First-principles data

* Ti3Cu4Si2 in P-62m: AM05 density of states within about 0.2 eV of the Fermi level 0.467 states/eV per atom
* Bi2HgSn2 in No. 127: r²SCAN+SOC volume 30.7 Å³/atom
* ordered CdS0.5Se0.5 in No. 2, V_S⁰ (site 1 of 2), pure-element reservoirs, 36-atom supercell: WC (remark: doubtful: it includes the strain energy of another functional's geometry) formation energy 2.00 eV
* BaTeSe in No. 44: r²SCAN+SOC (remark: doubtful: it includes the strain energy of another functional's geometry) formation energy -1.49 eV/atom
* Al in Fm-3m, (001) surface, 8.0 Å film: PET-OMAD-S (machine-learned potential) surface energy 1.08 J/m2; vs expt.: Al (fcc, Fm-3m): mean surface energy = 1.169 J/m² (polycrystal, ultrasonic measurement)
* LaKSiS4 in No. 4, K_La⁰, calculated in a cell of 28 atoms: r²SCAN+D3(BJ)-ATM (remark: doubtful: the moment doesn't fit the electron count, so bands are partly filled on this k-mesh) net spin moment of the cell 1.333 μB, largest spin moment on one atom 0.183 μB
* strontium dioxide in No. 71, (1 0 0) surface plane, d_slab = 18.9 Å: PBEsol+D3(BJ) electron affinity 1.47 eV
* LiBaPO4 in Cc, As substituting for P, 1 in 6: MS0 (remark: doubtful: it includes the strain energy of another functional's geometry) substitution energy 4.30 eV